{"compound": "CdHg2Zn3S6", "space_group": "P3m1", "system": "Ga_Zn (site 2 of 3), 1-in-9 replacement", "method": "optB88-vdW", "remark": "doubtful: it includes the strain energy of another functional's geometry", "energy of substitution [eV]": 0.9}
{"compound": "SrCa4Mg", "space_group": "P4/mmm", "system": "(110) facet, t_film = 8.5 Å", "method": "r²SCAN", "near-Fermi-level density of states (DOS, window half-width ≈ 0.2 eV) [states/eV per atom]": 1.107}
{"compound": "Ir2In3", "system": "(0001)-oriented slab, thickness t ≈ 11 Å", "method": "GGA-PBEsol", "work function [eV]": 4.5}
{"compound": "Sc2RuCo", "space_group": "P4/mmm", "system": "(110) surface, 6.6 Å film", "method": "GGA-PBEsol", "surface energy γ [J/m²]": 2.1}
{"compound": "LiCa2AgCl6", "space_group": "R3", "system": "neutral Ag_i, 30 atoms/cell", "method": "M08-HX", "remark": "doubtful", "M_tot per cell [Bohr magnetons]": 0.500, "largest local magnetic moment (spin contribution) [Bohr magnetons]": 0.156}
{"compound": "Y4BiTe3", "space_group": "I4/mmm", "method": "MACE-MPA-0 (machine-learned potential)", "C44 [GPa]": 11.04, "Poisson's ratio (Voigt–Reuss–Hill average)": 0.314, "longitudinal wave speed c_L in a polycrystal [km s⁻¹]": 3.661, "transverse elastic wave velocity in the polycrystal [km s⁻¹]": 1.906, "elastic-constant Debye temperature T_D [K]": 204.2}
{"compound": "CaMg2MnSe4", "space_group": "Fmmm", "method": "PBEsol+U", "largest local magnetic moment (spin contribution) [Bohr magnetons]": 4.537}
{"compound": "PtPd5Ag4", "space_group": "P4/mmm", "system": "Au_Pd (site 1 of 3), 1-in-20 replacement", "method": "PET-OMat-S (machine-learned potential)", "energy of substitution [eV]": -0.2}
{"compound": "Sr3ZnPtO6", "space_group": "R-3c", "system": "Ga_Zn, 1-in-4 replacement", "method": "r²SCAN", "a [angstrom]": 9.606, "lattice parameter c [angstrom]": 11.26, "mean dopant–neighbour distance over the 6 closest atoms [angstrom]": 2.062, "change in average atomic volume [%]": 0.263}
{"compound": "Pb4Sn4Se5STe2", "space_group": "Fmm2", "method": "BEEF-vdW", "theoretical VBM–CBM gap [eV]": 0.0}
{"compound": "Pt6Ni2Al", "space_group": "C2/m", "system": "(100) facet, t_film = 8.1 Å", "method": "r²SCAN", "surface energy γ [J/m²]": 2.2}
{"compound": "CrPd4Au4", "space_group": "I4/mmm", "system": "neutral Cr_Au, 27 atoms/cell", "method": "GGA-PBEsol", "remark": "not the ground state", "average outward displacement of the defect's nearest neighbors [angstrom]": -0.030, "greatest distance moved by any host atom [angstrom]": 0.077}
{"compound": "GeBi3O7", "space_group": "C2221", "method": "r²SCAN", "a [angstrom]": 7.678, "b [angstrom]": 10.51, "lattice parameter c [angstrom]": 7.480, "density [g cm⁻³]": 8.931, "average nearest-neighbor distance ⟨d_NN⟩ [angstrom]": 2.079, "mean interatomic distance between germanium and its 6 nearest neighbouring atoms [angstrom]": 1.936}
{"compound": "Ti2ZrMoSe8", "space_group": "C2/m", "method": "rVV10", "lowest optical-branch frequency at the BZ center (negative for an imaginary mode) [1/cm]": 51.74}
{"compound": "W2ReS3Se3", "space_group": "Cm", "method": "MS-B86bl", "remark": "doubtful: it includes the strain energy of another functional's geometry", "E_form [eV/atom]": -0.4}
{"compound": "Zn4As5P3", "space_group": "P1", "method": "GGA-PBEsol", "electron effective mass [m_e]": 0.53}